Calculations on cementite-type Co3C with DFT (r2SCAN) yield a shear modulus μ of 70 GPa and an E-modulus of 192 GPa.
With r²SCAN+rVV10, we obtain for CsTlGe2Te3 [#198] a mean atomic volume of 35.4 Å3/atom.
With DFT (r2SCAN), we obtain for PbGe2O6(10-11) [#162] an E_surf of 1.13 J m⁻².
With DFT (r2SCAN), we obtain for Ag2HfO3 [#173] a formation energy per atom of -1.94 eV atom⁻¹.